Calculated properties

GGA-PBEsol gives a (11-20) slab of hexagonal tungsten mononitride (P-6m2) (5.7 Å slab) a work function Φ of 4.51 eV. In the lab, WN (phase not stated) shows a work function of 5 eV (capacitor top electrode material).
r²SCAN gives a Sn-for-Sb substitution (Sn_Sb) in Ga3As2Sb (P3m1) (site fraction 1/4) an a-axis length of 4.099 angstrom, a cell parameter along the c axis of 10.18 angstrom, a mean dopant-site bond length (CN = 4) of 2.584 angstrom and a volume change per atom of -0.439 %.
DFT-LDA predicts that GaAl7 intermetallic (R-3m) has a cell volume per atom of 16.1 Å3/atom.
HSE06@PBE predicts that Mg2Zn3CdO6 (Cm) has a computed band gap of 2.67 eV.
HSEsol gives a (110) slab of zinc-blende cadmium selenide (8.8 Å slab) an ionization potential of 6.38 eV. Experiment gives CdSe (wurtzite, P63mc) an ionisation energy of 6.62 eV ((110) face, photothreshold).
PBE+D2 gives a free-standing 2D crystal of indium gallium sulfide InGaS2 (P3m1) (1 ML) (remark: doubtful: it includes the strain energy of another functional's geometry) a formation energy per atom of -0.47 eV/atom.
GGA-PBE gives a (0001) slab of beta-germanium nitride (P63/m) (6.2 Å slab) a computed minimum direct energy gap of 1.071 eV.
PET-OMAD-S (machine-learned potential) gives a neutral vacant Ba site (Va_Ba) (7-fold site) in barium gallium arsenide Ba7Ga4As9 (Pmmn) (40-atom supercell, referenced to the pure elements) a formation energy E_f of 3.96 eV.
GGA-PBE gives a (100) slab of hafnium oxide (P42/nmc) (3.5 Å slab) an E_vac − E_CBM of 2.37 eV. When HfO2 (phase not stated) is measured, the electron affinity is 2.7 eV.
GGA-PBE predicts that a neutral vacant vanadium site (Va_V) in vanadium molybdenum nitride VMoN2 (P63/mmc) (32-site supercell) has a mean outward NN displacement Δr around the defect of 0.074 angstrom and a max. displacement of host atoms of 0.147 angstrom.
GGA-PBEsol predicts that a (100) slab of gamma-TiCu (P4/nmm) (7.7 Å slab) has a surface energy γ of 2.28 J/m².
GGA-PBE predicts that a (100) slab of Pd2GeSi (Pmn21) (7.0 Å slab) has an average DOS within approximately ±0.2 eV of the Fermi level of 0.359 states/eV per atom.
GGA-PBEsol gives the magnesium aluminum silicide MgAl3Si8 (R-3m) an average DOS within approximately ±0.4 eV of the Fermi level of 0.290 states/eV per atom, an arithmetic mean of the Voigt and Reuss shear moduli of 47.04 GPa, an aggregate Young's modulus Y (VRH) of 117.2 GPa, an elastic tensor component C11 of 156.5 GPa, an elastic tensor component C12 of 47.98 GPa and an elastic tensor component C13 of 40.06 GPa.
PET-OMat-S+D3(BJ) (machine-learned potential) gives Co2SbAsS2 (P21) a cell volume per atom of 15.0 Å3/atom.
GGA-PBEsol predicts that Zr4MnAl7 intermetallic (Amm2) has a mean Al–neighbor distance (6 nearest neighbors) of 2.645 angstrom.
r²SCAN gives a neutral Zn-on-Te antisite defect (Zn_Te) in Zn2TeSe (P-4m2) (32-atom supercell, referenced to the pure elements) a formation energy E_f of 3.06 eV.